Computed values

[DD-RSH-CAM] zinc blende AlP, germanium substituting for phosphorus (Ge_P): distance between Ge and its nearest neighbor Al in the +1 charge state = 2.47 Å, off-centre displacement of the Ge atom at charge +1 = 0.11 Å, distance between Ge and its nearest neighbor Al in the 0 charge state = 2.42 Å, off-centre displacement of the Ge atom at charge 0 = 0.10 Å
[HSE] cubic AlAs, germanium substituting for arsenic (Ge_As): distance between Ge and its nearest neighbor Al in the +1 charge state = 2.48 Å, off-centre displacement of the Ge atom at charge +1 = 0.09 Å, distance between Ge and its nearest neighbor Al in the 0 charge state = 2.44 Å, off-centre displacement of the Ge atom at charge 0 = 0.08 Å